We ran CHGNet 0.3.0 (machine-learned potential) on B2 CoAl (Pm-3m) (-1% biaxial strain in the (001) plane) and found that its mean atomic volume is 12 A^3/atom. When Er2Mn17Fe4 (I4/mmm) is calculated with DFT-PBE, the mean atomic volume is 13 A^3/atom. When In2LiGe (F-43m) is calculated with PET-OMAD-S (machine-learned potential), the mean atomic volume is 21 A^3/atom. When TiW3C2N2 (P3m1) (-0.8% axial strain in the [1-100] direction) is calculated with DFT-PBEsol, the mean atomic volume is 10 A^3/atom. When TiSn3O8 (Immm) (-1.5% axial strain in the [100] direction) is calculated with DFT-PBE, the mean atomic volume is 12 A^3/atom. We ran DFT-PBEsol on delafossite PtCoO2 and found that its mean atomic volume is 10 A^3/atom. When HfSnO4 (P-4m2) is calculated with DFT-r2SCAN, the mean atomic volume is 11 A^3/atom. We ran DFT-r2SCAN on Ge3Si3N8 (Cc) and found that its mean atomic volume is 11 A^3/atom. We ran DFT (LDA) on AgCu2Sn (Pm) (-0.8% axial strain in the [010] direction) and found that its mean atomic volume is 15 A^3/atom. We ran PW91 on Sn3SiO8 (Cmmm) (+2% axial strain in the [001] direction) and found that its mean atomic volume is 12 A^3/atom. We ran revPBE+D3(BJ) on Cu3PSb (P-6m2) (P = 5 GPa) and found that its mean atomic volume is 17 A^3/atom. We ran DFT-PBEsol on SnSi6Ge7 (R3m) and found that its mean atomic volume is 22 A^3/atom.